Q³ α-cristobalite SiO2(101) surface (4.9 SiOH nm⁻²), band of the O-H stretch of OH bonded to Hf and Si (one mode per cell) at the reacting site after the step O-HfCl2(OH)* + H2O → O-HfCl(OH)2* + HCl (earlier: HfCl4 binds at O-H and loses Cl as HCl, then H2O replaces the grafted group's Cl with OH, releasing HCl), 1.6 nm² surface cell
functional: DFT (PBEsol)
remark: not checked against measurements; the product may have lower forms; rough, from few k-points
I_IR per cell (in-plane, x + y): 160 km/mol

otherwise hydrogen-terminated Si(110) surface, band of the Si-H stretch of SiH bonded to three Si (the lower in wavenumber of 2 such; one mode per cell) at the reacting site after the step H2O(g) → OH* + H* (at two bonded surface atoms (bare Si and bare Si)), 1.3 nm² surface cell
functional: DFT (PBEsol)
remark: not checked against measurements; the product may have lower forms
IR band intensity per simulation cell (electric field along the surface normal): 16 km/mol

β-Si3N4(0001) with 6.0 NH2 and 6.0 NH per nm², band of the antisymmetric C-H stretch of CH3 bonded to N (the lower in wavenumber of 2 such; 4 modes per cell) at the reacting site before the step N-Hf(NH2)(NMe2)2* + NH3 → N-Hf(NH2)2(NMe2)* + HNMe2 (earlier: Hf(NMe2)4 binds at N-H and loses NMe2 as HNMe2, then NH3 replaces the grafted group's NMe2 with NH2, releasing HNMe2), 1.5 nm² cell
functional: DFT (PBEsol)
remark: not checked against measurements; rough, from few k-points
I_IR per cell (in-plane, x + y): 270 km/mol